DFT results

Formula	Symmetry	Case	Theory	Result
Be4GaIr	F-43m, #216	-	PET-OMAD-S (machine-learned potential)	lowest optical phonon frequency at Γ (imaginary shown as negative) 174.8 1/cm; κl,avg (300 K) 16.60 W/(m·K); Tr(κL)/3 at 300 K with zero isotopic mass variance 16.71 W/(m·K)
Ag2O3	Fdd2, #43	ε_biax = -3% in the (100) plane	r2SCAN	lowest optical phonon frequency at Γ (imaginary shown as negative) 108.5 1/cm
Cd2HgMgS4	Amm2, #38	-	PBEsol	lowest optical phonon frequency at Γ (imaginary shown as negative) 29.17 1/cm
BaO4Y2	Cmcm, #63	at the lattice parameters of BaLa2O4	r2SCAN	lowest optical phonon frequency at Γ (imaginary shown as negative) -121.9 1/cm
PdRh2Zn3	P4/mmm, #123	ε_biax = +0.5% in the (100) plane	PET-OMat-S (machine-learned potential)	lowest optical phonon frequency at Γ (imaginary shown as negative) 97.11 1/cm
Ge2Se6Sn	C2/c, #15	-	PBEsol	lowest optical phonon frequency at Γ (imaginary shown as negative) 33.22 1/cm
InN6Sc2Y3	C2/m, #12	+2.4% axial strain in the [010] direction	PBEsol	lowest optical phonon frequency at Γ (imaginary shown as negative) -132.8 1/cm
AgHgLiSe4Si	I-4, #82	-	r2SCAN	lowest optical phonon frequency at Γ (imaginary shown as negative) 26.43 1/cm
Cd4MgSe5TeZn	Cm, #8	-	HSE06	lowest optical phonon frequency at Γ (imaginary shown as negative) 37.04 1/cm
Pd2SnY	Fm-3m, #225	under 2.5 GPa pressure	AM05	lowest optical phonon frequency at Γ (imaginary shown as negative) 74.08 1/cm
TaTe4	P4/mcc, #124	-	r2SCAN	lowest optical phonon frequency at Γ (imaginary shown as negative) 47.36 1/cm
TiNbRu2	P4/mmm	+3.6% shear strain between [100] and [001]	HSE12	lowest optical phonon frequency at Γ (imaginary shown as negative) 137.6 1/cm